DFT results

| compound | system | method | remark | result |
|---|---|---|---|---|
| H:Si(100)-2×1 with both atoms of every dimer singly terminated | reaction Si-H* + Ge2H6 → Si-GeH3* + GeH4 (ligand exchange on a hydrogen-ended surface; GeH3 = germyl), simulation cell of area 1.18 nm² | transition-state theory on r2SCAN+rVV10 | not checked against measurements | log10 of the rate constant (s⁻¹) for reaction from the adsorbed state at 300 °C -7.4; log10 of the rate constant (s⁻¹) for reaction from the adsorbed state at 400 °C -4.4 |
| H-saturated Ge(100)-(2×1) dimer surface, one H per dimer atom | reaction Ge-H* + ZrCl4 → Ge-Cl* + ZrHCl3 (ligand's swap with surface hydrogen), surface supercell of 1.28 nm² | transition-state theory on rev-vdW-DF2//r2SCAN+rVV10 | not checked against measurements; the products lie above the transition state | log10 of the rate constant in s⁻¹ from the adsorbed state at 300 °C 2.8; log10 of the rate constant in s⁻¹ from the adsorbed state at 400 °C 4.2 |
| otherwise H-terminated Si(110) | reaction CH3* + H* → CH4(g) (recombinative desorption) at two top atoms that face each other across a trough (Si-CH3 and Ge-H), simulation cell of area 1.25 nm² | transition-state theory on rev-vdW-DF2//r2SCAN+rVV10 | r2SCAN+rVV10 missed its lab check on barriers | log10 k$_{forward}$ in s⁻¹ out of the initial state at 400 °C -4.4; log10 k$_{forward}$ in s⁻¹ out of the initial state at 600 °C -0.4; log10 k$_{forward}$ in s⁻¹ out of the initial state at 800 °C 2.1; log10 k$_{forward}$ in s⁻¹ out of the initial state at 1000 °C 3.9 |
| amorphous SiO$_2$ surface with 4.1 OH nm⁻² | etch step (*O)2Si(OH)2 + HF(g) + HF(g) → (*O)2SiF(OH) + HF(g) + H2O(g) (HF replacing OH, with a second HF as the proton's relay), one Si at the site coordinated before the step to O at 1.60, 1.63, 1.64 and 1.64 Å, 1.45 nm² simulation cell | transition-state theory on HSE06-D3(BJ)//r2SCAN+rVV10 | r2SCAN+rVV10 missed its lab check on barriers; a higher saddle may lie on the way; one patch of a glass that a learned potential made; one site of one small amorphous model; the products lie above the transition state; the surface is metastable, as it has a lower form | log10 of the rate constant (s⁻¹) from the adsorbed state at 25 °C -2.1; log10 of the rate constant (s⁻¹) from the adsorbed state at 250 °C 3.9; log10 of the rate constant (s⁻¹) from the adsorbed state at 600 °C 7.1 |